{"compound": "orthorhombic B₄P₃Sb", "space_group": "Amm2", "system": "neutral F interstitial, 64-atom cell", "method": "optB88-vdW", "computed widest gap near the Fermi level [eV]": 0.301, "computed gap between filled and empty levels [eV]": 0.000}
{"compound": "trigonal LiRbTeCl₆", "space_group": "P312", "system": "neutral Cu interstitial, 27-atom cell", "method": "r2SCAN meta-GGA", "remark": "doubtful: the cell, or its vacuum, may be too small for this result", "computed widest gap near the Fermi level [eV]": 1.063, "computed gap between filled and empty levels [eV]": 0.000}